## clean NiSi(010) slab (Miller indices referred to the Pnma cell with b shortest), surface Ni atom (bonded to H and 4 Si, and to B of the adsorbate; 0.2 Å above the adsorbate-free surface's top heavy atom) beside reacted B2H6 (split into B2H5 (on Ni and Si) and H (on Si)), coverage 0.89 per nm²
r2SCAN ΔSCF on r2SCAN+rVV10 geometries results
remark: its lab check passed, but had no case like this; the thin slab distorts; the surface is metastable, as it has a lower form; other products may be lower
Ni 2p3/2 chemical shift referenced to the substrate's own Ni 2p3/2 line: -0.66 eV
initial-state part of BE(Ni 2p3/2) − BE(substrate Ni 2p3/2): -0.73 eV
Ni 2p3/2 core-level shift from the substrate line (final-state part only): 0.07 eV